compound; space group; method; density of states within about 0.2 eV of the Fermi level [states/eV per atom]
N₃YZr₂; #139; TM; 0.272